Calculated properties

With r²SCAN, we obtain for CoBeB (#62) (remark: the magnetic order is undecided) a total magnetic moment per atom of 0.00 Bohr magnetons per atom. Calculations on Y2Ni2O7 (#2) with r²SCAN (remark: the magnetic order is undecided) yield a total magnetic moment per atom of 0.55 Bohr magnetons per atom. With HSE, we obtain for matlockite-type NdOCl (remark: 4f moments left out) a total magnetic moment per atom of 0.00 Bohr magnetons per atom. Calculations on Co3Ir (#38) with r²SCAN yield a total magnetic moment per atom of 1.56 Bohr magnetons per atom. With HSE, we obtain for KGaS2 (#15) a total magnetic moment per atom of 0.00 Bohr magnetons per atom. With r²SCAN+rVV10, we obtain for Ti2BiO (#11) a total magnetic moment per atom of 0.00 Bohr magnetons per atom. With r²SCAN, we obtain for VMoC2 (#194) a total magnetic moment per atom of 0.25 Bohr magnetons per atom. Calculations on MgPdAu6 (#225) with r²SCAN yield a total magnetic moment per atom of 0.00 Bohr magnetons per atom. With r²SCAN, we obtain for NaLi5Ga8Sb2Te12 (#1) a total magnetic moment per atom of 0.00 Bohr magnetons per atom. With r²SCAN+rVV10, we obtain for Ag (#65) a total magnetic moment per atom of 0.00 Bohr magnetons per atom. Calculations on LaTa3O9 (#176) with r²SCAN yield a total magnetic moment per atom of 0.00 Bohr magnetons per atom. With r²SCAN+rVV10, we obtain for LiInF4 (Pbcn) a total magnetic moment per atom of 0.00 Bohr magnetons per atom. Calculations on Ti2Ge (Pnma) with r²SCAN (remark: the magnetic order is undecided) yield a total magnetic moment per atom of 0.00 Bohr magnetons per atom. Calculations on TaCoNi2 (I4/mmm) with r²SCAN yield a total magnetic moment per atom of 0.00 Bohr magnetons per atom. With r²SCAN, we obtain for LuOs2SiC (Cmcm) a total magnetic moment per atom of 0.00 Bohr magnetons per atom. Calculations on K2MgAu9 (#53) with r²SCAN yield a total magnetic moment per atom of 0.00 Bohr magnetons per atom.